- Ni(111) substrate under thermal ALD of Ni (Ni(dmap)2 dose, then O2, then H2), doses: 10 Pa for 2 s then 100 Pa for 10 s then 100 Pa for 10 s, with 5 s purges, dmap: 1-dimethylamino-2-propoxide: a mean-field microkinetic model on rev-vdW-DF2 (worse than guessing on published processes) (remark: this model missed its lab check; may miss an oxide, with no Hubbard U; the model has no sink for the precursor's carbon, so any that stays limits growth; unlimited, CVD-like growth from an endless supply of gas, with solid C favoured) net growth per cycle of nickel at a deposition temperature of 400 °C 41 atoms/nm²